Computed values

H2O, assisted by NH₃, cleaving the Si-Si bond of SiHF-Si in water on an edge of a ten-atom silicon cluster capped with H modelling a (100) surface, extra explicit waters: 3, etchant: 1 M, mechanism: associative | PBE0-D3(BJ)/SMD//B3LYP-D4 (remark: this method missed its lab check) | Gibbs energy of the reactant complex relative to the separated reactants (25 °C): 32.2 kJ/mol | Gibbs energy of the first transition state relative to the separated reactants (Si-O forms and H transfer, 25 °C): 29.2 kJ/mol | Gibbs energy of the first intermediate relative to the separated reactants (adduct, 25 °C): 11.3 kJ/mol | Gibbs energy of the second intermediate relative to the separated reactants (with the bond broken and a new group on the center, 25 °C): 18.6 kJ/mol | Gibbs energy of the third transition state relative to the separated reactants (H transfer, 25 °C): 20.4 kJ/mol | Gibbs energy of the product complex relative to the separated reactants (25 °C): -51.3 kJ/mol